Computed values

r2SCAN on r2SCAN+rVV10 geometries run on vacuum-separated HfO₂ (110) slab containing 8 cation planes and constructed from the non-centrosymmetric orthorhombic structure (space group Pca2_1), polarization along c, H₂O adsorbed on both sides, 4 per side per 36 Å² surface cell (remark: not checked against measurements) finished: energy relative to the bulk monoclinic (P21/c) phase and free H2O at 0 K = -130.2 meV per cation, energy of the crystal that it was cut from relative to the bulk monoclinic (P21/c) phase = 61.7 meV per cation
r2SCAN on r2SCAN+rVV10 geometries run on unsupported (111) nanosheet comprising 5 cationic layers of orthorhombic Pbcn-ZrO₂, planes indexed using lattice constants 5.0, 5.6, 5.2 Å, after adsorption of 4 H₂O on each face of the 48 Å² cell (remark: not checked against measurements; the Pbcn crystal isn't quite a minimum) finished: energy relative to the bulk monoclinic (P21/c) phase and free H2O at 0 K = 25.4 meV per cation
r2SCAN on r2SCAN+rVV10 geometries run on antipolar Pbca Hf₀.₅Zr₀.₅O₂ (001) slab in vacuum (6 cation layers), Miller indices referred to a 10.0 × 5.2 × 5.1 Å cell, alternating Hf and Zr planes, 5 H₂O adsorbed per 53 Å² cell on each surface (remark: not checked against measurements) finished: energy relative to the bulk monoclinic (P21/c) phase and free H2O at 0 K = -67.2 meV per cation, energy of the crystal that it was cut from relative to the bulk monoclinic (P21/c) phase = 41.3 meV per cation